DFT results

We ran LAK on r2SCAN geometries on an O atom (bonded to 1 In and 3 Zn; 2.70 Å from the defect) at an O vacancy holding one H (charge +1; as H on metal; the missing O was bonded to 2 In, 1 Ga and 1 Zn; nearest metals Ga at 1.8 Å, In at 2.2 Å, In at 2.3 Å, Zn at 2.4 Å and In at 3.6 Å) in amorphous InGaZnO4 (cooled at 270 K/ps) (remark: such values missed their lab check; a learned potential made the glass) and found that its quadrupole coupling C_Q of ¹⁷O is 2.93 MHz.